{"compound": "NaSr3NbO6", "space_group": "R-3c", "method": "HSE06 hybrid DFT", "calculated smallest direct band-gap energy E_g,dir [eV]": 4.95, "calculated band gap including spin-orbit coupling [eV]": 4.93}